Calculated properties

* monoclinic La2Sc3Ga4 (P21/c, No. 14): r²SCAN+rVV10 G 38 GPa, modulus of elasticity in tension 96 GPa
* orthorhombic ZnAlSbTe (Pmm2, No. 25): r2SCAN meta-GGA G 28 GPa, modulus of elasticity in tension 71 GPa
* Hf2Rh6H (Fm-3m): r2SCAN meta-GGA G 132 GPa, modulus of elasticity in tension 336 GPa
* orthorhombic YScSe3 (Pnma, No. 62): r2SCAN meta-GGA G 32 GPa, modulus of elasticity in tension 84 GPa
* KAgHfTe3 (P21/m): r²SCAN+rVV10 G 16 GPa, modulus of elasticity in tension 41 GPa
* A15 Mo3Si (Pm-3n, No. 223): r2SCAN meta-GGA G 140 GPa, modulus of elasticity in tension 357 GPa; vs expt.: Young's modulus 295 GPa (A15)
* trigonal Li3Mg4Al2 (P-3m1, No. 164): r2SCAN meta-GGA G 31 GPa, modulus of elasticity in tension 75 GPa
* Pb2CrO5 (C2/m): r2SCAN meta-GGA G 14 GPa, modulus of elasticity in tension 37 GPa
* Ti3P-type Ta3Si: r²SCAN+rVV10 G 98 GPa, modulus of elasticity in tension 257 GPa
* Sr3OTe2 (Pnma): r2SCAN meta-GGA G 23 GPa, modulus of elasticity in tension 57 GPa
* Zn4O(AsO4)2 (P21/c): r2SCAN meta-GGA G 40 GPa, modulus of elasticity in tension 107 GPa
* orthorhombic ordered Mg0.25Cd0.75Se (Pmn21, No. 31): r²SCAN+rVV10 G 15 GPa, modulus of elasticity in tension 40 GPa